DFT results

When the band of the Si-N stretch of NH2 bonded to Si (mixed with the motion of the slab's own bonds; 2 modes per cell) at the reacting site before the step N-H* + SiMe3(NMe2) → N-SiMe2(NMe2)* + CH4 on β-Si3N4(0001) with 6.0 NH2 and 6.0 NH per nm² (1.5 nm² cell) is calculated with r2SCAN+rVV10 (remark: such values missed their lab check in r2SCAN+rVV10), the intensity-weighted average harmonic wavenumber is 836 1/cm and the harmonic freq. (deuterated, H → D) is 794 1/cm.
We ran rev-vdW-DF2//r2SCAN+rVV10 on tetraisopropoxohafnium adsorbed on a full inhibitor layer of bis(dimethylamino)dimethylsilane (bound by SiMe2(NMe2)2 + H* → SiC4H12N* + C2H7N; 2.1 per nm²), less one molecule per cell, on amorphous SiO2 with 4.1 OH per nm² (1.45 nm² cell) (remark: not checked against measurements; crowded by its periodic images; one patch of a glass that a learned potential made; the reference layer relaxed to a lower form; the slab has a lower form) and found that its molecular adsorption energy (negative if bound) is -1.08 eV.
We ran harmonic transition-state theory on optB88-vdW//rev-vdW-DF2 on Ru(acac)3(ad) → Ru(CH3C(O)CHC(CH2)O)(acac)2(ad) + H(ad) at the ruthenium (10-11) surface (acac: acetylacetonate) (remark: the same calculation in rev-vdW-DF2 missed its lab check on barriers; close to its periodic image, so may depend on the cell's size; the barrier may be far too high, as the path may not begin at the reactant's lowest pose) and found that its decadic logarithm of the forward rate coefficient in s⁻¹ at 200 °C is 9.0, its decadic logarithm of the forward rate coefficient in s⁻¹ at 300 °C is 9.7, its decadic logarithm of the forward rate coefficient in s⁻¹ at 400 °C is 10.3 and its common logarithm of the rate constant of the back reaction in s⁻¹ per site, at 300 °C and unit coverages is 3.6.
We ran LAK with a full core hole on r2SCAN geometries on an O atom (neighbours Ga at 1.83 Å (which has 4 O), Zn at 2.05 Å (4 O), Zn at 2.08 Å (5 O), In at 2.25 Å (6 O)) in non-crystalline In–Ga–Zn oxide with [In]:[Ga]:[Zn] = 5:1:6 (melt-quench model no. 2, without defects, 1 eV smearing, energy calibration from the experimental ZnO peak position) (remark: such values missed their lab check; a learned potential made the glass) and found that its E_onset (O K-edge, σ = 0.25 Mb) is 532.40 eV, its normalized first moment of the O K-edge XAS spectrum over 528–548 eV is 538.39 eV, its oxygen K-edge absorption peak energy (1st of 2 peaks) is 534.6 eV and its energy of the 2nd of 2 peaks in the O K-edge XANES is 537.4 eV.
When a substitutional K impurity at the Al site (K_Al) in 2H-AlN (ground-state configuration in each charge state) is calculated with DFT-r2SCAN (remark: not checked against measurements), the lowest principal value of the elastic dipole tensor for q = -2, E_F = E_VBM (positive = expansive) is 8.1 eV, the median eigenvalue of P_ij for q = -2 and E_F = E_v (positive = lattice expansion) is 31.1 eV and the largest principal elastic dipole component, q = -2, Fermi level referenced to and set at the VBM (positive sign for lattice dilation) is 31.1 eV.
When B in place of one Si atom in the top plane of the Si/Ti-terminated TiSi(210) surface (axes b < c < a) is calculated with BEEF-vdW on rescaled rev-vdW-DF2 geometries (remark: the same calculation in rev-vdW-DF2 missed its lab check on pure metals), the E_subst for B replacing Si, with μ(B) = E(BH3, gas) − (3/2)E(H2, gas) and μ(Si) = E(solid Si) per atom is 0.30 eV and the segregation energy E_seg with respect to the same type of site at a depth of 5.0 Å (negative if this site is favoured) is 0.69 eV.
When the V_Se–V_Se vacancy pair (adjacent sites, same plane) in free-standing puckered ML SnSe is calculated with r2SCAN+rVV10 (remark: one charge is never the lowest in HSE06 (negative U); an unsure charge correction; such values missed their lab check), the (2−/−) charge transition level above the VBM is 0.98 eV, the (2−/−) charge transition level below the CBM is 0.41 eV and the vacuum-referenced (-1/-2) charge transition level is -3.67 eV.
When a polycrystalline bcc W interconnect line with a 1 nm nonconducting liner (trench twice as deep as wide, 295 K, diffuse walls, no grain boundaries) is calculated with PBEsol + a Boltzmann-Landauer line model (remark: not checked against measurements; some of the line model's inputs missed their lab checks), the normalized line resistance R/L for a 12 nm trench width is 459 Ω/μm.
We ran ωB97M-V//ωB97X-D3(BJ) on the gas-phase dissociative electron attachment e⁻ + InH2(NEt2) → InH2 + NEt2⁻ (remark: not checked against measurements) and found that its thermodynamic energy threshold E_thr at 0 K is 1.99 eV.
We ran r2SCAN ΔSCF on a Zn atom (with a share of the trapped electrons; neighbours O at 1.96, 1.96 and 2.05 Å; nearest metal In at 2.74 Å; 2.91 Å from the defect) at interstitial H (charge -1; as a hydroxyl; nearest metals Zn at 2.3 Å, Ga at 2.5 Å, Zn at 2.6 Å, In at 2.8 Å and Zn at 2.9 Å) in non-crystalline In–Ga–Zn oxide with [In]:[Ga]:[Zn] = 4:2:3 (remark: not checked against measurements; a learned potential made the glass; it may ionize in a larger cell; metals trap two of the electrons, and in HSE06 such forms are almost never as stable as charge +1; includes a lasting rearrangement of the glass; without the cell's charged background, about 0.2 eV higher per unit of positive charge) and found that its Zn 2p core-level binding energy shift relative to the Zn average in the defect-free film is -0.37 eV.
We ran LC-ωPBE-D3(BJ)/SMD//B3LYP-D4 on the conversion of HF and GeH(GeH3)2(SiH3) to GeHF(GeH3)(SiH3) and GeH4 in an aqueous medium (un-ionized molecules at 1 M in pure water, without explicit solvation) (remark: checked against only a few measurements; the continuum hydrates HF too weakly) and found that its Δ_rG(25 °C) is -7.9 kJ mol⁻¹.
We ran r2SCAN+rVV10 on the reaction Si-F + H2 → Si-H + HF of one molecule with one Si-F bond in fluorosilicate glass (SiOF) with 7 atomic percent fluorine (model composition Si36F8O68) (at one 1.59 Å bond picked for a low transition state, with the attacked Si bonded to F at 1.59, O at 1.61, O at 1.61 and O at 1.61 Å, and the leaving F to 1 Si, with the molecule beside it, before it reacts) (remark: the glass is a bond-switching model) and found that its QTAIM charge of the attacked Si center is 3.27 e, its leaving F Bader charge is -0.85 e, its Bader charge on the attacking H atom of the molecule is 0.00 e and its QTAIM charge of the transferred H atom is 0.00 e.